At the r²SCAN level, Ta3Ni3SiB2 in P-62m shows a calculated Eg of 0.00 eV.

At the r2SCAN+rVV10 level, trigonal Li₂HfI₆ in P-31m, No. 162 shows a calculated Eg of 2.06 eV.

At the HSE06 level, monoclinic Rb₃K₇S₅ in C2, No. 5 shows a calculated Eg of 3.13 eV.

According to r2SCAN+U, monoclinic Y₂MgMnO₆ in P2₁/c, No. 14 has a calculated Eg of 2.93 eV.